trigonal Rb3EuSb2O6 (P-3m1) was studied in r²SCAN shifted to the HSE06 gap, where its zero-frequency electronic refractive index equals 1.84, its high-frequency relative permittivity equals 3.37, its refractive index at a wavelength of 589 nm equals 1.93, its Δn (long-wavelength limit) equals 0.090, its refractive-index anisotropy at 589 nm equals 0.138 and its direct absorption edge (α = 1 μm⁻¹) equals 2.79 eV.